Simulation summary

The reaction O-GaMe2* + H2O + H2O → O-GaMe(OH)* + CH4 + H2O (co-reactant's ligand exchange; following O-H* + GaMe3 → O-GaMe2* + CH4; the grafted Ga is bonded to one O and one OH of the surface) on α-cristobalite SiO2(101) surface with a single-silanol density of 4.9 nm⁻² (A = 1.63 nm² per surface cell) was studied in ωB97M-V//r²SCAN+rVV10 (remark: not checked against measurements), where its co-adsorption energy of both molecules before reaction (negative if bound) equals -1.45 eV, its reaction energy (from the separated reactants to the separated products) equals -1.07 eV, its reaction energy (from the separated reactants to the adsorbed products, before desorption) equals -2.05 eV and its desorption energy of both gaseous products equals 0.98 eV. the gas-phase dissociative electron attachment e⁻ + ZrHCl → ZrH⁻ + Cl was studied in r²SCAN-D4//ωB97X-D3(BJ) (remark: not checked against measurements), where its thermochemical threshold energy at 0 K equals 4.56 eV. A V(O)-V(O) pair in monoclinic ZrO2 (charge +1, spin 1/2, on the O site with 4 Zr at a mean 2.21 Å and the O site with 3 Zr at a mean 2.09 Å, about C1 symmetry, nucleus: Zr with 7 O at 2.05 to 2.28 Å, 6.3 Å from the atom with the most spin) was studied in DD-PBE0 on HSE06 geometries (remark: hardly checked against measurements for such a metal; the orbital term is left out, and may be large; the isotropic part lacks core polarization), where its axial ⁹¹Zr hyperfine coupling b (A∥ = a + 2b) equals -0.53 MHz. MoOCl4* → MoOCl3* + Cl* on Mo(110) precovered with 8.0 Cl/nm² (in-plane cell area 1.12 nm²) was studied in harmonic transition-state theory on r²SCAN+rVV10//rev-vdW-DF2 (remark: the same calculation in rev-vdW-DF2 missed its lab check on clean surfaces' barriers; the layer rearranges into a higher form than its reference, and a lower one may exist; an adsorbed state may be short-lived; only an estimate, as no saddle converged; may be too fast, as any rise to the separated fragments isn't counted), where its log10 of the forward rate constant in s⁻¹ (200 °C) equals 8.0, its log10 of the forward rate constant in s⁻¹ (300 °C) equals 9.1 and its log10 of the forward rate constant in s⁻¹ (400 °C) equals 9.9.